Simulation summary

Crystal, Symmetry, System, Theory, Transition level above valence band (+1/-1) [eV], Transition level below conduction band (+1/-1) [eV]
barium diselenide (BaSe2), C2/c, iodine replacing selenium (I_Se), r²SCAN+rVV10 with HSE06 band edges, 0.73, 0.90